[DFT-PBEsol] TiFe2Al5 (I4/mmm) (remark: doubtful: it relaxed to a cell whose proportions differ from the given one's by over 8%): net moment = 0.18 μB per atom
[PBEsol+DMFT] Al2FeMn (Fm-3m, no. 225): largest lasting moment of a d shell in the paramagnet = 2.189 μB, largest instantaneous moment of a d shell = 2.650 μB
[DFT-PBEsol] chalcopyrite GaCuTe2: computed band gap = 0.35 eV [experimental value: band gap = 1.23 eV (chalcopyrite)]
[HSE12] Zn2Mg2Hg2SSe5 (Cm, no. 8): computed band gap = 2.02 eV
[DFT-PBEsol] TaSc2MgN4 (P2/m, no. 10), Mo_Ta defect, on 1 of 4 sublattice sites: density of states within about 0.4 eV of the Fermi level = 0.176 states/eV per atom
[DFT (r2SCAN)] (11-20) Sn6Cu3AuCo2 surface (P312, no. 149), 10.6 Å thick layer: work function = 4.46 eV
[DFT (r2SCAN)] Ba2GaAsP (Pmmn), (100) surface, 8.6 Å film: ionization potential = 3.87 eV
[DFT-PBEsol] ZrSc3Ge2C2 (P3m1, no. 156), Mg_Sc defect (site 1 of 3), on 1 of 12 sublattice sites: density of states within about 0.4 eV of the Fermi level = 0.327 states/eV per atom
[DFT (LDA)] (110) GaAg2PdF6 surface (P-1, no. 2), 6.5 Å thick layer (remark: doubtful: it includes the strain energy of another functional's geometry): surface energy = 0.78 J/m²
[DFT (r2SCAN)] In4Y3Sr (P4/mmm, no. 123), Sr_Y (q = 0) defect (site 3 of 3), cell size N_atoms = 32: density of states within about 0.4 eV of the Fermi level = 0.537 states/eV per atom
[revTPSS] W2Nb4Si3Ge (Amm2, no. 38): density of states within about 0.4 eV of the Fermi level = 0.595 states/eV per atom
[hybrid DFT (HSE06)] (101) PtTl2Cl4Br2 surface (I4/mmm, no. 139), 22.8 Å thick layer: surface energy = 0.04 J/m²